Simulation summary

Crystal	System	Functional	Remark	Infrared intensity (per cell, field normal to the surface) [km/mol]
α-cristobalite SiO2(101) surface with 4.9 single silanol groups per nm²	band of the symmetric Si-Cl stretch of Cl bonded to Si (one mode per cell) at the reacting site after the step O-SiMe3* + SiCl4 → O-SiCl3* + SiMe3Cl (earlier: SiMe3(NMe2) binds at O-H and loses NMe2 as HNMe2), 1.6 nm² cell	rev-vdW-DF2	not checked against measurements; the product may have lower forms; less sure, as it couples to atoms that were held	33